gas-phase dissociative ionization e⁻ + SiMe2(OH) → SiMe2 + OH⁺ + 2 e⁻ by CCSD(T)//ωB97X-D3(BJ) (remark: not checked against measurements) -> thermodynamic threshold energy at 0 K 17.21 eV
amorphous In-Ga-Zn oxide (In:Ga:Zn = 2:3:1), O atom (bonded to 2 Ga and 1 Zn; 2.70 Å from the defect) at an O vacancy holding two H (charge +2; as one H on metal and a hydroxyl; the missing O was bonded to 1 In and 2 Ga; nearest metals Ga at 2.0 Å, In at 2.0 Å, Ga at 2.5 Å, Zn at 3.5 Å and Ga at 3.5 Å) by HSE06 on r2SCAN geometries (remark: such values missed their lab check; a learned potential made the glass) -> ¹⁷O C_Q 5.02 MHz
gaseous W(HCOO)(OH)Cl2 by ωB97X-D3(BJ) -> dipole moment μ 4.45 D
B1 magnesium monoxide, substitutional C impurity at the O site, charge 0, spin 1, about D3d symmetry, nucleus: C with 6 Mg at 2.18 Å, part of the defect and with the most spin by PBEsol on HSE06 geometries -> A_iso(¹³C) 21.5 MHz, anisotropic ¹³C HFC A_aniso (A∥ = A_iso + 2A_aniso) -31.2 MHz, spin-up minus spin-down electron count in the atom's Voronoi cell 1.363 electrons
α-quartz SiO2 [P3221], C on Si's site next to interstitial Cu, charge +1, C2 symmetry, local vibrational mode: the 3rd highest of 4, in a phonon gap by HSE06 at r2SCAN's lattice (remark: its lab check passed, but had no case like this; the structure may be metastable in r2SCAN) -> wave number within the harmonic approximation 954 cm⁻¹
bcc W symmetric tilt Σ9 (114)/[1-10] GB with Co solute, solute concentration at the boundary of 1 atom/0.85 nm² by r²SCAN (remark: only its sign was checked against measurements) -> free-surface minus interface segregation energy per solute atom (Rice-Wang, negative = embrittling), with the most stable site on either fracture surface -0.36 eV, segregation-induced change in ideal work of fracture per unit area, solute at its most stable site on either fracture surface -0.07 J/m^2
AlN(10-10), with one F on each top Al and one H on each top N, etch step *AlF + *N + HF(g) + HF(g) → *AlF-F + *N-H + HF(g) (HF splitting its H-F bond over AlF and N, with a second HF as the proton's relay), 0.93 nm² cell by rev-vdW-DF2//r2SCAN+rVV10 (remark: not checked against measurements; a higher saddle may lie on the way; the saddle covers only a later part of the step; the saddle covers only part of the step) -> activation energy E_a of the reverse reaction from an intermediate 0.96 eV
Ti(NMe2)4 adsorbed on hydroxylated anatase TiO2(001), with 4.7 terminal OH per nm², molecular adsorbate, areal density 0.78 nm⁻² by RPBE-D3//r2SCAN+rVV10 (remark: not checked against measurements; the real surface's reconstruction is left out; at best metastable, as a reacted form is lower in r2SCAN+rVV10) -> E_ads (negative for stable adsorption) -1.11 eV
gaseous Co(acac)3⁻, quartet, anion of: tris(acetylacetonato)cobalt by ωB97X-D3(BJ) -> energy of zero-point vibrations 9.176 eV
amorphous InGaZnO_x (In/Ga/Zn molar ratio 1/1/4), Ga atom (with a share of the trapped electrons; neighbours O at 1.89, 1.97 and 2.01 Å; nearest metal Zn at 2.45 Å; 1.55 Å from the defect) at an O vacancy (charge 0; the missing O was bonded to 1 Ga and 3 Zn; nearest metals Zn at 1.5 Å, Ga at 1.6 Å, Zn at 2.2 Å, Zn at 2.6 Å and Zn at 2.8 Å) by HSE06 on r2SCAN geometries (remark: such values missed their lab check; a learned potential made the glass; includes a lasting rearrangement of the glass) -> C_Q(⁷¹Ga) -34.8 MHz, quadrupolar asymmetry parameter η_Q 0.49
Σ19 (532)[-111] symmetric tilt grain boundary in bcc Nb by r²SCAN (remark: may depend on the cell's size) -> shortest Nb-Nb contact 2.56 Å
CuAu-I ordered In₀.₅Ga₀.₅As [P-4m2], substitutional P impurity at the As site complexed with an As vacancy, alloy with ordered site occupancies, in the most stable geometry found along its diffusion pathway by HSE (remark: a rival form or path lies close; not checked against measurements) -> Ω_rel for q = +1 with E_F at the valence-band maximum -13.5 Å3, trace of the relaxation volume tensor for q = +1, E_F at the CBM 3.2 Å3
bare Cu(111) slab, reaction Ru(EtCp)2 → Ru(EtCp)* + EtCp* (Ru(EtCp)2 = bis(ethylcyclopentadienyl)ruthenium) at a full inhibitor layer of aniline (bound by aniline → C6H6N* + ½ H2; 5.4 per nm²), 10 Pa gas pressure, 1.48 nm² cell by transition-state theory on r2SCAN+rVV10 (remark: not checked against measurements; a surface atom is drawn up, over an unknown barrier; from a constrained structure, not a true saddle; with estimated vibrations) -> log10 of the pre-exponential factor for the reaction from the adsorbed state in s⁻¹ at 250 °C 13.9, log10 of the forward rate constant from the adsorbed state (s⁻¹) at 250 °C -21.7
gaseous SiClBr3⁺, doublet, cation of: tribromochlorosilane by ωB97X-D3(BJ) -> largest Br–Si–Cl bond angle 117 deg
the gas-phase reaction Se(NEt2)2 → Se(NEt2) + NEt2 by a collision-limit estimate on r2SCAN-D4//PBE0-D3(BJ) (remark: not checked against measurements) -> log10 of the upper-bound first-order rate constant (s⁻¹) in the high-pressure limit at 200 °C 4.6, log10 of the upper-bound first-order rate constant (s⁻¹) in the high-pressure limit at 300 °C 7.3, log10 of the upper-bound first-order rate constant (s⁻¹) in the high-pressure limit at 400 °C 9.2
SiO₂/Si(110), O atom (bonded to 2 Si at 1.61 Å with an angle of 142°; 4.1 Å from the defect's centre; 3.6 Å into the amorphous SiO2 from the interface) at a Si dangling bond (backed by three O) (charge 0; spin moment 1 μB; 4.3 Å into the amorphous SiO2 from the interface) in a stack by r2SCAN ΔSCF on HSE06 geometries (remark: atoms' shifts narrowly missed their lab check; one small model of the interface; the mean of any spin-split line) -> ΔBE(O 1s) vs. the interior mean of defect-free amorphous SiO₂ -0.14 eV
tetragonal Zr₂PdSb₃ [P-4m2], r2SCAN lattice parameters and atomic positions by LAK + Boltzmann transport with a constant mean free path (remark: the same calculation in r2SCAN missed its lab check; so anisotropic that a polycrystal's value can lie far from the mean) -> apparent carrier concentration from the magnitude of the mean Hall coefficient at 295 K 1.87 ×10²² cm⁻³, Hall-effect mobility at 295 K per nm of carrier mean free path 1.65 cm²/Vs
wurtzite AlN:C,O (4.17% C and 4.17% O on an anion-site basis), supercell of Al₄₈C₂N₄₄O₂, σ_ij = 0 for all components by r2SCAN+rVV10 -> crystal volume per cation-sublattice site 20.86 Å3, ratio of lattice constants c/a 1.600, internal parameter u averaged over the cell 0.3821
the reaction CCHCHCC* → CHCC* + CHC* on Mo(111) by r2SCAN+rVV10//rev-vdW-DF2 (remark: the same calculation in rev-vdW-DF2 missed its lab check; a much lower path may exist) -> activation energy from the adsorbed reactant 1.13 eV
gas-phase dissociative ionization e⁻ + Rh(EtCp)(CO)2 → Rh(CO)2⁺ + EtCp + 2 e⁻ by ωB97M-V//ωB97X-D3(BJ) (remark: not checked against measurements; a ground state's spin is unsure) -> thermodynamic threshold energy at 0 K 11.39 eV
cation-anion co-doped m-Hf₀.₅Zr₀.₅O₂ (P21/c), V on 12.5% of cation sites, N on 6.25% of anion sites, zero stress, one Hf₁₄Zr₁₄V₄O₆₀N₄ special quasirandom structure (SQS) by r2SCAN+rVV10 -> CN_eff(O) 3.2, mean bond length of oxygen atoms 2.101 Å, CN_eff(N) 1.0, mean bond length of nitrogen atoms 1.657 Å
wurtzite Al₀.₆₇Sc₀.₃₃N(0001) film sandwiched between N-terminated TaN(111) electrodes under short-circuit conditions, 8 cation layers, cation-ordered alloy with the minority species in zigzag chains, rocksalt-structured TaN strained into lattice match with the film, sharp-interface monodomain model, layers indexed from the interface at the tail of P by r2SCAN+rVV10 (remark: not checked against measurements; the electrode is strained by up to 5.4%; an electrode reconstructed) -> DOS at the Fermi level in cation layer 1 0.0078 per eV per cation, DOS at the Fermi level in cation layer 2 0.00062 per eV per cation, DOS at the Fermi level in cation layer 3 5.9e-05 per eV per cation, DOS at the Fermi level in cation layer 4 8.9e-06 per eV per cation, DOS at the Fermi level in cation layer 5 3.4e-05 per eV per cation, DOS at the Fermi level in cation layer 6 0.00019 per eV per cation
amorphous Si₃N₄ film surface with NH₂ and NH site densities of 4.3 and 4.3 nm⁻², respectively, tricarbonyl(trimethylenemethane)ruthenium adsorbed on a full inhibitor layer of butanal (bound by butanal → C4H8O*; 0.9 per nm²), slab cell with a surface area of 1.16 nm² by transition-state theory on rev-vdW-DF2//r2SCAN+rVV10 (remark: not checked against measurements; one patch of a glass that a learned potential made; the slab has a lower form; with estimated vibrations) -> Arrhenius activation energy for molecular desorption (250 °C) 0.52 eV, log10(k_des/s⁻¹) for molecular desorption at 150 °C 11.3, log10(k_des/s⁻¹) for molecular desorption at 250 °C 12.5
gas-phase dissociation AlMe2(SH) → AlMe2 + SH by PBE0-D3(BJ)//ωB97X-D3(BJ) (remark: not checked against measurements) -> bond dissociation energy at 0 K 4.09 eV